Simulation summary

HISS gives monoclinic Al3 C1 Hf6 N2 [C2/m] a calculated electronic band gap of 0.00 eV.
HSE06 gives HfZrIn [P4/nmm] (-3.6% biaxial strain in the (110) plane) (remark: without LO-TO splitting) a highest optical phonon frequency at Γ of 218 cm^-1.
PBEsol gives rhombohedral In2 N5 Sc2 Y1 [R-3m] a Debye temperature Θ_D from the average sound velocity of 612.2 K.
PBEsol gives cubic Cs1 Li1 O4 Te1 [F-43m] a Poisson's ratio from the Hill-averaged bulk and shear moduli of 0.354, a polycrystalline longitudinal elastic wave velocity v_l of 3.597 km/s, a v_t (polycrystal) of 1.708 km/s and a Debye temperature Θ_D from the average sound velocity of 203.8 K.
r2SCAN predicts that rhombohedral Al1 Bi1 Li1 O6 Sc1 [R3] (+1.5% axial strain in the [1-100] direction) (remark: without LO-TO splitting) has a highest optical phonon frequency at Γ of 682 cm^-1.
r2SCAN predicts that trigonal C5 Nb1 Ru1 W3 [P3m1] has a crystal density of 12.72 g cm⁻³, a ⟨d_NN⟩ of 2.169 Å, a cell parameter a of 2.928 Å, a c of 14.16 Å and a Ru-site bond length averaged over the 6 nearest neighbours of 2.169 Å.
PBEsol gives hexagonal Be1 Cd2 S1 Te2 [P63mc] (remark: doubtful: the gap is so narrow that the bands may be inverted) an average electron effective mass of 0.10 mₑ.
HSE06 predicts that BeMg2ZnS4 [P-42m] (remark: doubtful: it includes the strain energy of another functional's geometry) has an enthalpy of mixing ΔH_mix from the P-43m end members BeZn3S4 and BeMg3S4 of 5.675 meV per atom.
r2SCAN+D3(BJ) predicts that hexagonal Pt2 Sc1 Zn3 [P6/mmm] (+1% (0001) biaxial strain, out-of-plane dimension fixed) has a DOS within ~0.2 eV of E_F of 0.531 states/eV per atom, a strain energy of 3.189 meV per atom and an average in-plane stress (tensile positive) of 3.103 GPa.
PBEsol+SOC gives monoclinic Co1 Fe3 Ni2 [C2/m] a DOS within ~0.4 eV of E_F of 1.142 states/eV per atom, a largest on-site spin moment of 2.520 Bohr magnetons and a maximum on-site orbital magnetic moment (absolute value) of 0.062 Bohr magnetons.
PET-OMat-S (machine-learned potential) gives tetragonal Au1 N2 P1 [I-42d] a wavenumber of the lowest-lying optical phonon at the Brillouin zone centre (negative if imaginary) of 47.87 cm^-1.
HISS predicts that orthorhombic Br2 Cl2 Cs2 Pt1 [Pmm2] (biaxial ε_∥ = -2%, (001) plane) has a calculated electronic band gap of 4.10 eV.